formula; space group; functional; result
Rb₂BaBr₄; I4̄2d; PBEsol, with HSE06's band energies; "weighted electron mobility, the mobility times the density-of-states mass to the power 3/2 7 cm²/(V s); weighted hole mobility, the mobility times the density-of-states mass to the power 3/2 5 cm²/(V s); hole mobility in the basal plane, where the crystal is tetragonal, trigonal or hexagonal 0.0 cm²/(V s); electron mobility along c, where the crystal is tetragonal, trigonal or hexagonal 36 cm²/(V s); ambipolar mobility 1.2 cm²/(V s)"
K₂NaAs; P6₃/mmc; PBEsol, with HSE06's band energies; "weighted electron mobility, the mobility times the density-of-states mass to the power 3/2 32 cm²/(V s); electron mobility along c, where the crystal is tetragonal, trigonal or hexagonal 430 cm²/(V s)"
AgAlTe₂; I4̄2d; PBEsol, with HSE06's band energies; "weighted electron mobility, the mobility times the density-of-states mass to the power 3/2 65 cm²/(V s); weighted hole mobility, the mobility times the density-of-states mass to the power 3/2 77 cm²/(V s); hole mobility in the basal plane, where the crystal is tetragonal, trigonal or hexagonal 150 cm²/(V s); electron mobility along c, where the crystal is tetragonal, trigonal or hexagonal 1300 cm²/(V s); ambipolar mobility 328.1 cm²/(V s)"
ilmenite-type ZnGeO₃; -; PBEsol, with HSE06's band energies; "weighted electron mobility, the mobility times the density-of-states mass to the power 3/2 37 cm²/(V s); electron mobility along c, where the crystal is tetragonal, trigonal or hexagonal 210 cm²/(V s)"
4H-ZnS; -; PBEsol, with HSE06's band energies; "weighted electron mobility, the mobility times the density-of-states mass to the power 3/2 43 cm²/(V s); electron mobility along c 490 cm²/(V s)"
InAlO3; P63/mmc; PBEsol, with HSE06's band energies; "weighted electron mobility, the mobility times the density-of-states mass to the power 3/2 50 cm²/(V s); weighted hole mobility, the mobility times the density-of-states mass to the power 3/2 140 cm²/(V s); hole mobility in the basal plane, where the crystal is tetragonal, trigonal or hexagonal 7 cm²/(V s); electron mobility along c, where the crystal is tetragonal, trigonal or hexagonal 280 cm²/(V s); ambipolar mobility 18.8 cm²/(V s)"